Calculated properties

We ran ωB97X-D3(BJ) on the oxidative addition of CH₃CH₂I to Rh(C₂H₄)₂(acac) in the gas phase, giving Rh(C₂H₄)₂(C₂H₅)(acac)I (acac: acetylacetonate) and found that its C-I distance (broken bond, in the product) is 3.20 Å, its C-I Mayer bond order (broken bond, in the product) is 0.00, its Rh-C distance (new bond in the product) is 2.07 Å, its Rh-C Mayer bond order (new bond in the product) is 0.97, its Rh-I distance (new bond in the product) is 2.61 Å and its Rh-I Mayer bond order (new bond in the product) is 0.98.